Relaxed structures from a DFT study of these cases:
- MoO2Cl2 adsorbed on a full inhibitor layer of phenol (bound by phenol + OH* → C6H5O* + H2O; 4.1 per nm²) on amorphous SiO2 with 4.1 OH per nm²
- the reaction [C6H5O]* + MoO2Cl2 → Cl* + [C6H5O]MoO2Cl at a full inhibitor layer of phenol (bound by phenol + OH* → C6H5O* + H2O; 4.1 per nm²) on amorphous SiO2 with 4.1 OH per nm²
- MoO2Cl2 adsorbed on a full inhibitor layer of phenol (bound by phenol + OH* → C6H5O* + H2O; 4.1 per nm²), less one molecule per cell, on amorphous SiO2 with 4.1 OH per nm²
- the reaction O-H* + MoO2Cl2 → O-MoO2Cl* + HCl at a full inhibitor layer of phenol (bound by phenol + OH* → C6H5O* + H2O; 4.1 per nm²), less one molecule per cell, on amorphous SiO2 with 4.1 OH per nm²
- the reaction [C6H5O]* + MoO2Cl2 → Cl* + [C6H5O]MoO2Cl at a full inhibitor layer of phenol (bound by phenol + OH* → C6H5O* + H2O; 4.1 per nm²), less one molecule per cell, on amorphous SiO2 with 4.1 OH per nm²

They can include metastable forms and reference structures, such as a clean host or a free molecule. Learned potentials proposed many of the starting structures, and made any amorphous part.

A slab (C36Cl2H36MoO62Si29), relaxed in r2SCAN+rVV10 with the first 34 atoms held:
166
Lattice="12.0481 0 0 -0.1842 12.0409 0 0 0 32.5" pbc="T T F"
H 6.495 8.504 6
H 1.397 2.37 6.221
H 5.891 4.253 6.189
H 11.44 11.547 6.236
O 0.269 11.591 6.618
O 0.771 2.226 6.933
O 8.161 3.645 7.092
H 10.633 4.226 7.212
Si 6.606 3.958 7.436
Si 6.571 8.685 7.449
Si 0.771 0.764 7.654
O 7.192 10.182 7.744
H 2.94 4.14 7.884
Si 9.444 3.98 8.027
O 5.941 2.668 8.148
O 7.549 7.546 8.092
O 5.076 8.57 8.086
O 2.237 0.405 8.21
O 6.488 5.182 8.481
O 9.145 0.083 8.704
O 11.695 0.874 8.784
O 9.067 5.368 8.81
O 3.884 10.753 8.875
O 9.703 2.679 8.951
Si 7.654 6.183 8.968
Si 7.948 10.878 9.001
Si 3.326 0.06 9.347
Si 10.2 1.178 9.301
Si 4.285 9.267 9.312
O 8.806 9.659 9.647
O 2.968 8.441 9.835
O 6.863 11.426 10.101
O 5.329 9.28 10.562
O 2.308 11.819 10.685
Si 3.006 4.312 9.328
O 3.021 5.905 9.454
O 4.468 1.164 9.66
Si 5.351 2.518 9.658
O 4.367 3.744 9.989
O 1.785 3.638 10.158
O 7.352 6.427 10.535
Si 2.845 7.024 10.577
O 6.519 2.63 10.786
O 10.324 1.1 10.91
Si 9.224 9.501 11.208
O 1.388 6.778 11.26
O 10.691 10.091 11.471
O 11.725 3.257 11.56
O 4.131 7.027 11.58
O 9.017 3.187 11.747
Si 1.291 3.343 11.673
O 9.055 7.984 11.71
Si 7.113 11.474 11.71
Si 10.426 2.375 11.918
Si 4.986 8.384 11.917
Si 7.585 2.451 11.988
Si 7.724 7.087 11.955
Si 2.028 0.318 12.131
O 7.902 0.872 12.088
O 8.204 10.373 12.092
O 2 1.961 12.204
O 0.33 11.891 12.376
O 6.437 7.945 12.485
O 1.639 4.607 12.663
Si 1.126 6.164 12.749
O 5.883 11.219 12.73
Si 11.391 10.697 12.796
O 3.993 9.236 12.867
O 8.119 5.994 13.085
O 2.799 11.631 13.22
O 10.641 1.896 13.44
O 11.668 6.184 13.385
O 0.171 9.436 13.369
O 7.07 2.849 13.474
O 1.881 7.28 13.667
O 10.323 11.351 13.848
H 6.154 4.951 13.888
Si 3.37 10.283 13.937
H 3.919 3.997 14.102
Si 1.117 8.556 14.346
H 0.931 1.703 14.427
Si 5.924 11.288 14.369
Si 10.171 0.774 14.502
C 5.452 5.41 14.568
C 4.185 4.862 14.699
Si 8.354 6.228 14.677
O 6.101 0.785 14.812
Si 7.227 1.936 14.822
O 8.644 1.135 14.894
Si 11.263 6.625 14.919
O 9.712 7.081 14.92
O 2.251 9.566 14.86
O 7.201 10.446 14.902
O 4.553 10.685 14.942
H 3.305 1.72 15.157
C 5.812 6.515 15.334
O 7.08 7.058 15.271
C 1.207 1.347 15.41
O 8.58 4.807 15.432
O 0.101 7.902 15.428
H 9.603 9.834 15.533
C 3.269 5.415 15.581
H 2.282 4.985 15.683
C 2.531 1.381 15.836
O 10.943 0.899 15.924
O 11.623 5.357 15.869
O 6.859 2.881 16.07
C 4.894 7.093 16.206
C 7.594 10.151 16.183
C 0.215 0.901 16.278
C 3.626 6.534 16.324
C 8.934 9.839 16.381
H 9.906 2.911 16.539
C 8.751 4.688 16.804
H 5.187 7.962 16.782
H 1.047 3.499 16.873
H 2.904 6.976 17.002
C 2.866 0.997 17.128
H 5.656 10.384 17.098
C -0.03 5.324 17.187
C 6.331 2.587 17.298
C 9.464 3.587 17.256
H 5.209 4.409 17.303
C 6.701 10.14 17.253
H 7.651 6.457 17.379
H 3.895 1.035 17.462
C 0.536 0.514 17.576
H 7.399 0.739 17.559
C 0.762 4.256 17.592
C 8.203 5.589 17.713
C 9.386 9.526 17.655
O 3.259 9.564 17.732
H 10.955 7.092 17.79
H 10.438 9.304 17.798
C 5.455 3.511 17.855
C 1.86 0.578 17.993
C 6.685 1.433 17.988
C 11.611 6.288 18.102
H 11.792 0.188 18.238
C 7.167 9.806 18.521
C 9.605 3.364 18.616
C 8.507 9.502 18.732
C 1.16 4.16 18.917
H 2.11 0.316 19.016
H 10.164 2.499 18.953
C 4.914 3.262 19.109
C 8.359 5.357 19.077
C 6.124 1.19 19.236
H 1.776 3.321 19.218
C -0.045 6.172 19.43
Mo 2.984 9.366 19.371
H 6.471 9.797 19.353
H 4.229 3.984 19.539
C 9.048 4.245 19.537
H 8.861 9.251 19.725
H 6.388 0.283 19.767
C 5.236 2.099 19.801
C 0.76 5.117 19.843
H 7.923 6.061 19.777
Cl 0.798 9.633 19.856
Cl 3.736 7.342 19.986
H 11.656 6.904 20.148
O 3.888 10.544 20.158
H 9.157 4.069 20.6
H 4.805 1.901 20.775
H 1.057 5.033 20.882

A slab (C36Cl2H36MoO62Si29), relaxed in r2SCAN+rVV10 with the first 34 atoms held:
166
Lattice="12.0481 0 0 -0.1842 12.0409 0 0 0 32.5" pbc="T T F"
H 6.495 8.504 6
H 1.397 2.37 6.221
H 5.891 4.253 6.189
H 11.44 11.547 6.236
O 0.269 11.591 6.618
O 0.771 2.226 6.933
O 8.161 3.645 7.092
H 10.633 4.226 7.212
Si 6.606 3.958 7.436
Si 6.571 8.685 7.449
Si 0.771 0.764 7.654
O 7.192 10.182 7.744
H 2.94 4.14 7.884
Si 9.444 3.98 8.027
O 5.941 2.668 8.148
O 7.549 7.546 8.092
O 5.076 8.57 8.086
O 2.237 0.405 8.21
O 6.488 5.182 8.481
O 9.145 0.083 8.704
O 11.695 0.874 8.784
O 9.067 5.368 8.81
O 3.884 10.753 8.875
O 9.703 2.679 8.951
Si 7.654 6.183 8.968
Si 7.948 10.878 9.001
Si 3.326 0.06 9.347
Si 10.2 1.178 9.301
Si 4.285 9.267 9.312
O 8.806 9.659 9.647
O 2.968 8.441 9.835
O 6.863 11.426 10.101
O 5.329 9.28 10.562
O 2.308 11.819 10.685
Si 3.006 4.312 9.327
O 3.017 5.906 9.452
O 4.468 1.165 9.659
Si 5.351 2.519 9.66
O 4.369 3.747 9.987
O 1.787 3.636 10.157
O 7.349 6.43 10.534
Si 2.84 7.023 10.577
O 6.517 2.63 10.792
O 10.32 1.099 10.908
Si 9.226 9.5 11.207
O 1.383 6.769 11.262
O 11.725 3.26 11.549
O 10.697 10.081 11.463
O 4.128 7.024 11.578
O 9.017 3.189 11.744
Si 1.292 3.335 11.671
O 9.051 7.984 11.713
Si 7.118 11.476 11.708
Si 10.428 2.378 11.91
Si 4.982 8.384 11.912
Si 7.586 2.454 11.993
Si 7.717 7.088 11.956
Si 2.026 0.323 12.134
O 7.901 0.874 12.092
O 8.211 10.378 12.089
O 2.006 1.962 12.203
O 0.321 11.909 12.361
O 6.432 7.946 12.486
O 1.644 4.596 12.664
Si 1.125 6.148 12.75
O 5.888 11.214 12.726
O 3.984 9.245 12.846
Si 11.403 10.7 12.779
O 8.1 5.992 13.086
O 2.777 11.632 13.241
O 0.225 9.456 13.327
O 10.647 1.894 13.426
O 11.674 6.146 13.408
O 7.08 2.849 13.485
O 1.881 7.262 13.666
O 10.329 11.338 13.835
H 6.05 5.038 13.868
Si 3.374 10.282 13.93
H 3.786 4.164 14.131
Si 1.129 8.556 14.322
Si 5.94 11.279 14.363
Si 10.187 0.767 14.485
C 5.39 5.494 14.592
Si 8.346 6.221 14.677
O 6.125 0.771 14.815
Si 7.246 1.927 14.826
C 4.108 4.99 14.754
O 8.669 1.133 14.903
Si 11.263 6.634 14.925
O 9.707 7.069 14.914
O 2.285 9.528 14.86
O 7.217 10.437 14.898
O 4.568 10.667 14.93
H 0.744 2.744 15.276
O 7.092 7.071 15.285
O 8.556 4.795 15.422
C 5.816 6.559 15.381
O 0.08 7.941 15.388
H 9.61 9.848 15.593
C 3.248 5.541 15.693
C 1.161 1.862 15.751
H 2.245 5.151 15.81
O 11.018 0.907 15.869
H 3.169 2.613 15.858
O 11.65 5.427 15.953
C 0.32 0.8 16.073
C 2.509 1.783 16.082
O 6.872 2.859 16.083
C 7.584 10.16 16.192
C 4.958 7.124 16.321
C 8.92 9.853 16.425
H 10.056 3.011 16.508
C 3.676 6.608 16.475
C 3.019 0.656 16.721
C 0.64 11.693 16.678
C 8.738 4.671 16.794
H 5.315 7.947 16.926
H -0.033 10.869 16.888
H 4.068 0.618 16.99
C 1.991 11.631 17.004
H 5.63 10.407 17.061
C 9.558 3.642 17.231
H 3.007 7.04 17.212
C 6.669 10.16 17.242
C 6.383 2.517 17.316
H 5.007 4.154 17.27
C 11.929 5.614 17.295
H 1.191 3.914 17.369
H 7.459 6.305 17.388
H 10.591 7.271 17.537
H 2.38 10.737 17.478
H 7.722 0.862 17.631
C 8.103 5.501 17.712
C 9.338 9.549 17.711
C 5.375 3.314 17.846
C 0.764 4.741 17.92
H 10.385 9.341 17.894
C 6.906 1.45 18.037
C 11.326 6.636 18.015
C 7.098 9.826 18.522
C 9.742 3.442 18.59
O 10.556 0.24 18.845
C 8.431 9.522 18.765
H 10.39 2.638 18.913
C 4.87 3.021 19.105
C 8.295 5.285 19.073
C 6.388 1.168 19.296
C 1.072 4.932 19.261
H 6.378 9.814 19.332
C 11.643 6.819 19.353
H 4.087 3.646 19.518
C 9.11 4.258 19.521
O 0.035 10.314 19.554
H 1.76 4.25 19.745
C 5.368 1.946 19.833
H 7.792 5.934 19.781
H 8.761 9.27 19.767
H 6.8 0.341 19.86
H 11.171 7.625 19.903
Cl 1.377 1.307 19.95
C 0.502 5.975 19.981
Mo 11.555 11.859 19.952
H 9.259 4.095 20.581
H 4.973 1.722 20.817
H 0.75 6.118 21.025
Cl 10.618 11.789 21.999

A slab (C36Cl2H36MoO62Si29), relaxed in r2SCAN+rVV10 with the first 34 atoms held:
166
Lattice="12.0481 0 0 -0.1842 12.0409 0 0 0 32.5" pbc="T T F"
H 6.495 8.504 6
H 1.397 2.37 6.221
H 5.891 4.253 6.189
H 11.44 11.547 6.236
O 0.269 11.591 6.618
O 0.771 2.226 6.933
O 8.161 3.645 7.092
H 10.633 4.226 7.212
Si 6.606 3.958 7.436
Si 6.571 8.685 7.449
Si 0.771 0.764 7.654
O 7.192 10.182 7.744
H 2.94 4.14 7.884
Si 9.444 3.98 8.027
O 5.941 2.668 8.148
O 7.549 7.546 8.092
O 5.076 8.57 8.086
O 2.237 0.405 8.21
O 6.488 5.182 8.481
O 9.145 0.083 8.704
O 11.695 0.874 8.784
O 9.067 5.368 8.81
O 3.884 10.753 8.875
O 9.703 2.679 8.951
Si 7.654 6.183 8.968
Si 7.948 10.878 9.001
Si 3.326 0.06 9.347
Si 10.2 1.178 9.301
Si 4.285 9.267 9.312
O 8.806 9.659 9.647
O 2.968 8.441 9.835
O 6.863 11.426 10.101
O 5.329 9.28 10.562
O 2.308 11.819 10.685
Si 3.006 4.313 9.328
O 3.017 5.906 9.458
O 4.467 1.165 9.66
Si 5.352 2.519 9.66
O 4.368 3.746 9.988
O 1.786 3.639 10.159
O 7.349 6.429 10.533
Si 2.844 7.026 10.581
O 6.518 2.63 10.791
O 10.322 1.097 10.91
Si 9.224 9.5 11.208
O 1.391 6.783 11.271
O 10.692 10.088 11.465
O 11.724 3.253 11.554
O 4.132 7.028 11.581
Si 1.289 3.343 11.672
O 9.055 7.983 11.708
Si 7.112 11.471 11.711
O 9.018 3.183 11.751
Si 10.427 2.37 11.919
Si 4.986 8.386 11.918
Si 7.586 2.447 11.992
Si 7.722 7.087 11.953
Si 2.027 0.323 12.129
O 7.901 0.868 12.086
O 8.205 10.372 12.092
O 2.005 1.965 12.204
O 0.324 11.906 12.36
O 6.438 7.947 12.485
O 1.629 4.605 12.666
O 5.884 11.215 12.734
Si 1.122 6.163 12.756
Si 11.405 10.698 12.782
O 3.991 9.239 12.867
O 8.116 5.988 13.077
O 2.788 11.631 13.224
O 0.218 9.447 13.327
O 10.65 1.888 13.438
O 11.659 6.193 13.382
O 7.077 2.838 13.482
O 1.883 7.266 13.686
H 6.166 4.948 13.815
O 10.343 11.339 13.848
Si 3.368 10.285 13.937
H 3.964 3.923 14.011
Si 1.122 8.559 14.335
Si 5.928 11.279 14.373
Si 10.186 0.763 14.499
H 0.964 1.71 14.463
C 5.458 5.363 14.514
C 4.209 4.774 14.636
Si 8.342 6.224 14.671
O 6.112 0.774 14.822
Si 7.242 1.922 14.827
O 8.655 1.111 14.883
Si 11.242 6.65 14.909
O 9.689 7.098 14.904
O 2.259 9.559 14.87
O 7.194 10.42 14.901
O 4.549 10.686 14.945
H 3.323 1.73 15.242
C 5.795 6.452 15.313
O 7.049 7.029 15.261
O 8.59 4.809 15.43
O 0.072 7.94 15.399
C 1.221 1.353 15.452
C 3.287 5.268 15.545
H 9.612 9.878 15.53
H 2.315 4.804 15.642
O 10.949 0.896 15.923
C 2.537 1.386 15.904
O 11.601 5.401 15.885
O 6.895 2.86 16.086
C 4.867 6.973 16.211
C 7.595 10.128 16.182
C 0.215 0.901 16.3
C 3.618 6.37 16.324
C 8.944 9.857 16.378
H 9.91 2.909 16.534
C 8.789 4.708 16.8
H 5.146 7.826 16.818
H 0.985 3.537 16.952
H 2.893 6.756 17.032
H 5.654 10.306 17.099
C 2.848 0.989 17.199
C 0.006 5.43 17.186
C 6.399 2.545 17.322
C 9.502 3.607 17.252
C 6.704 10.084 17.252
H 5.248 4.348 17.37
H 7.729 6.503 17.374
H 7.494 0.706 17.537
H 3.872 1.024 17.548
C 0.513 0.505 17.6
C 0.784 4.363 17.622
C 8.282 5.635 17.707
H 11.079 7.266 17.721
C 9.408 9.559 17.651
H 10.468 9.378 17.795
C 5.521 3.45 17.909
C 1.828 0.561 18.043
C 6.781 1.387 17.99
C 11.733 6.469 18.05
Cl 2.395 9.27 18.126
H 11.755 0.171 18.244
C 7.181 9.763 18.519
C 9.689 3.413 18.611
C 8.531 9.504 18.728
H 10.248 2.548 18.947
C 1.284 4.366 18.916
H 2.061 0.265 19.06
C 8.487 5.433 19.069
C 6.255 1.123 19.249
C 5.014 3.178 19.172
H 1.892 3.53 19.243
C 0.189 6.46 19.345
H 6.489 9.736 19.353
C 9.179 4.324 19.53
H 4.329 3.883 19.628
H 8.894 9.265 19.721
H 6.547 0.216 19.766
C 5.371 2.014 19.845
C 1.002 5.42 19.781
H 8.089 6.16 19.768
Cl 4.68 6.86 19.842
H -0.066 7.269 20.02
Mo 3.349 8.659 20.061
H 9.328 4.172 20.592
O 4.282 9.947 20.604
H 4.97 1.805 20.829
H 1.39 5.42 20.793
O 2.178 8.385 21.232

A slab (C36H36O60Si29), relaxed in r2SCAN+rVV10 with the first 34 atoms held:
161
Lattice="12.0481 0 0 -0.1842 12.0409 0 0 0 27.5" pbc="T T F"
H 6.495 8.504 6
H 1.397 2.37 6.221
H 5.891 4.253 6.189
H 11.44 11.547 6.235
O 0.269 11.591 6.618
O 0.771 2.226 6.933
O 8.161 3.645 7.092
H 10.633 4.226 7.212
Si 6.606 3.958 7.436
Si 6.571 8.685 7.449
Si 0.771 0.764 7.654
O 7.192 10.182 7.743
H 2.94 4.14 7.884
Si 9.444 3.98 8.027
O 5.941 2.668 8.148
O 7.549 7.546 8.092
O 5.076 8.57 8.086
O 2.237 0.405 8.21
O 6.488 5.182 8.481
O 9.145 0.083 8.704
O 11.695 0.874 8.784
O 9.067 5.368 8.81
O 3.884 10.753 8.875
O 9.703 2.679 8.951
Si 7.654 6.183 8.968
Si 7.948 10.878 9
Si 3.326 0.06 9.347
Si 10.2 1.178 9.301
Si 4.285 9.267 9.312
O 8.806 9.659 9.647
O 2.968 8.441 9.835
O 6.863 11.426 10.101
O 5.329 9.28 10.562
O 2.308 11.819 10.685
Si 3.007 4.307 9.325
O 3.03 5.902 9.437
O 4.467 1.165 9.66
Si 5.35 2.52 9.659
O 4.368 3.747 9.987
O 1.793 3.627 10.157
O 7.339 6.423 10.535
Si 2.851 7.018 10.561
O 6.513 2.643 10.789
O 10.311 1.094 10.909
O 1.393 6.771 11.231
Si 9.207 9.491 11.219
O 11.722 3.262 11.533
O 10.681 10.046 11.522
O 4.129 7.022 11.573
O 9.016 3.199 11.71
Si 1.288 3.329 11.669
O 9.013 7.978 11.733
Si 7.108 11.488 11.705
Si 10.421 2.386 11.896
Si 4.971 8.387 11.911
Si 7.581 2.485 11.992
Si 7.683 7.073 11.967
Si 1.997 0.304 12.131
O 7.858 0.895 12.117
O 8.21 10.4 12.09
O 1.974 1.943 12.21
O 0.299 11.876 12.375
O 6.411 7.95 12.493
O 1.652 4.595 12.652
Si 1.131 6.148 12.711
O 5.859 11.179 12.683
Si 11.372 10.685 12.839
O 3.968 9.237 12.851
O 8.013 5.97 13.111
O 11.655 6.185 13.29
O 2.733 11.613 13.256
O 10.625 1.915 13.413
O 0.187 9.451 13.424
O 7.113 2.939 13.481
O 1.885 7.241 13.657
Si 3.362 10.268 13.937
O 10.31 11.359 13.894
H 5.672 5.227 14.341
Si 5.912 11.32 14.313
Si 1.125 8.512 14.356
Si 10.182 0.812 14.498
O 6.106 0.836 14.649
Si 8.289 6.255 14.689
Si 7.23 1.976 14.799
Si 11.25 6.566 14.836
O 8.66 1.2 14.914
O 9.708 7.018 14.854
O 2.287 9.498 14.878
O 7.209 10.54 14.887
O 4.55 10.719 14.92
C 5.202 5.85 15.095
H 3.406 4.685 15.166
O 7.157 7.269 15.256
O 0.094 7.818 15.397
O 8.386 4.869 15.535
H 0.99 11.612 15.508
C 3.93 5.546 15.566
C 5.871 6.951 15.623
H 9.347 9.337 15.586
H 4.26 2.188 15.724
O 11.564 5.246 15.724
O 11.106 1.081 15.8
O 6.805 2.796 16.128
C 7.614 10.427 16.192
C 8.792 9.726 16.427
C 3.328 6.332 16.541
C 0.571 11.599 16.507
H 0.782 3.186 16.564
C 5.271 7.759 16.581
C 4.594 2.067 16.746
H 9.784 3.03 16.694
C 11.662 0.304 16.776
C 8.643 4.831 16.899
H 2.347 6.08 16.917
C 0.014 5.133 16.997
C 3.998 7.444 17.035
H 5.817 8.608 16.972
C 5.912 2.365 17.084
H 5.965 11.512 17.078
C 0.685 3.959 17.319
H 2.065 10.299 17.312
C 6.88 10.955 17.252
H 2.724 1.304 17.443
C 9.394 3.767 17.385
H 7.59 6.643 17.413
C 1.174 10.875 17.529
C 3.736 1.574 17.718
H 11.352 7.039 17.691
C 9.209 9.509 17.731
C 8.167 5.805 17.772
H 3.533 8.064 17.794
C 11.893 6.137 17.945
H 10.129 8.965 17.909
C 11.117 0.33 18.053
H 10.202 0.883 18.225
C 6.348 2.242 18.397
H 7.368 2.506 18.64
C 1.194 3.797 18.599
C 7.314 10.732 18.555
C 9.666 3.683 18.743
C 8.466 9.998 18.802
C 0.649 10.912 18.816
H 1.716 2.884 18.853
C 4.17 1.415 19.03
H 10.289 2.876 19.11
C 8.44 5.701 19.132
C 11.553 11.66 19.071
C 0.368 5.964 19.219
C 5.47 1.772 19.366
H 6.734 11.139 19.375
C 9.186 4.641 19.626
C 1.046 4.798 19.552
H 1.13 10.359 19.614
H 3.494 1.024 19.781
H 8.063 6.468 19.798
H 8.796 9.822 19.819
H 0.232 6.747 19.956
H 11.128 11.682 20.068
H 5.815 1.675 20.389
H 1.455 4.668 20.546
H 9.41 4.571 20.684

A slab (C36Cl2H36MoO62Si29), relaxed in r2SCAN+rVV10 with the first 34 atoms held:
166
Lattice="12.0481 0 0 -0.1842 12.0409 0 0 0 32.5" pbc="T T F"
H 6.495 8.504 6
H 1.397 2.37 6.221
H 5.891 4.253 6.189
H 11.44 11.547 6.236
O 0.269 11.591 6.618
O 0.771 2.226 6.933
O 8.161 3.645 7.092
H 10.633 4.226 7.212
Si 6.606 3.958 7.436
Si 6.571 8.685 7.449
Si 0.771 0.764 7.654
O 7.192 10.182 7.744
H 2.94 4.14 7.884
Si 9.444 3.98 8.027
O 5.941 2.668 8.148
O 7.549 7.546 8.092
O 5.076 8.57 8.086
O 2.237 0.405 8.21
O 6.488 5.182 8.481
O 9.145 0.083 8.704
O 11.695 0.874 8.784
O 9.067 5.368 8.81
O 3.884 10.753 8.875
O 9.703 2.679 8.951
Si 7.654 6.183 8.968
Si 7.948 10.878 9.001
Si 3.326 0.06 9.347
Si 10.2 1.178 9.301
Si 4.285 9.267 9.312
O 8.806 9.659 9.647
O 2.968 8.441 9.835
O 6.863 11.426 10.101
O 5.329 9.28 10.562
O 2.308 11.819 10.685
Si 2.997 4.304 9.325
O 2.993 5.898 9.465
O 4.474 1.17 9.671
Si 5.361 2.532 9.676
O 4.364 3.754 9.981
O 1.784 3.603 10.142
O 7.343 6.424 10.546
Si 2.829 7.026 10.579
O 6.503 2.714 10.84
O 10.306 1.074 10.904
Si 9.205 9.48 11.212
O 1.376 6.797 11.271
O 10.708 9.982 11.431
O 11.719 3.239 11.529
O 4.107 7.035 11.593
Si 1.281 3.311 11.655
Si 7.113 11.483 11.708
O 9.05 3.177 11.788
O 8.987 7.98 11.76
Si 10.446 2.334 11.923
Si 4.941 8.412 11.908
O 7.843 0.905 12.031
Si 7.592 2.489 12.031
Si 7.641 7.094 11.986
Si 2.007 0.311 12.122
O 8.249 10.426 12.092
O 1.984 1.942 12.207
O 0.31 11.856 12.267
O 6.382 8.001 12.485
O 1.641 4.577 12.634
Si 1.099 6.112 12.721
Si 11.491 10.582 12.703
O 5.89 11.198 12.733
O 3.929 9.272 12.825
O 0.399 9.356 13.137
O 7.873 6.055 13.209
O 11.616 6.151 13.287
O 2.714 11.635 13.276
O 10.752 1.782 13.401
O 7.215 2.834 13.588
O 1.884 7.128 13.732
Si 3.336 10.28 13.939
O 10.518 11.16 13.875
Si 1.137 8.482 14.278
Si 10.319 0.608 14.426
Si 5.922 11.302 14.37
H 3.573 2.263 14.486
H 4.785 6.714 14.495
O 8.729 0.785 14.571
O 6.151 0.812 14.797
Si 7.46 1.759 14.804
Si 8.065 6.428 14.789
Si 11.186 6.573 14.816
O 9.62 6.873 14.941
O 2.26 9.481 14.859
O 7.177 10.471 14.949
O 4.527 10.718 14.922
H 2.777 4.494 15.203
O -0.045 7.935 15.246
O 7.151 7.681 15.251
C 3.355 2.452 15.53
C 4.811 7.146 15.49
H 9.415 9.388 15.542
H 0.776 11.275 15.488
O 7.672 5.175 15.734
O 11.042 0.954 15.826
O 11.654 5.344 15.768
C 2.909 3.705 15.934
H 2.768 6.686 15.925
C 5.994 7.672 15.997
H 3.869 0.464 16.162
C 7.722 10.507 16.206
C 3.68 7.128 16.303
C 8.933 9.849 16.392
C 3.528 1.442 16.471
C 0.5 11.442 16.52
Cl 7.708 2.441 16.673
C 11.71 0.29 16.816
H 5.446 4.468 16.866
H 11.124 3.223 17.098
C 7.386 5.345 17.086
C 11.645 5.292 17.146
H 6.134 11.629 17.137
C 2.633 3.954 17.272
C 6.039 8.186 17.289
H 1.984 10.118 17.314
C 7.08 11.119 17.278
H 0.153 7.35 17.463
H 2.291 4.92 17.618
C 6.156 4.904 17.558
H 9.268 6.26 17.573
C 3.71 7.656 17.585
C 1.181 10.807 17.553
C 11.346 4.07 17.735
H 6.983 8.522 17.69
C 9.471 9.753 17.667
C 3.261 1.673 17.811
H 10.412 9.233 17.808
C 8.313 5.914 17.945
C -0.093 6.404 17.927
C 11.373 0.567 18.135
C 4.897 8.19 18.073
C 2.809 2.928 18.192
H 2.822 7.626 18.206
H 10.546 1.236 18.334
H 3.375 0.888 18.55
C 7.635 11.028 18.549
C 8.818 10.329 18.753
C 5.857 5.035 18.904
C 0.859 11.084 18.877
C 11.343 3.969 19.119
H 4.951 8.581 19.082
C -0.156 11.992 19.162
H 4.892 4.701 19.267
C 8.001 6.046 19.296
C 11.943 6.284 19.314
H 7.123 11.493 19.383
O 2.517 3.193 19.502
H 11.117 3.02 19.59
H 9.243 10.251 19.746
H 1.409 10.614 19.684
C 6.777 5.607 19.78
C 11.637 5.071 19.915
H 0.131 7.152 19.92
H 8.728 6.495 19.962
H 11.82 0.175 20.192
H 6.536 5.708 20.831
H 11.629 4.974 20.994
O 2.88 0.837 21.185
Mo 2.36 2.441 21.188
O 0.745 2.459 21.681
Cl 3.611 3.658 22.631
